DD-RSH-CAM gives Te$_{Ga}$ in hexagonal InGaO$_3$ [No. 194] (Te doping level: 12.5%) a calculated gap between filled and empty levels of 0.000 eV.
GW (G₀W₀@r²SCAN) gives S substituting for F in Ag2H2OFI [P21] (1 in 4) a calculated gap between filled and empty levels of 1.255 eV.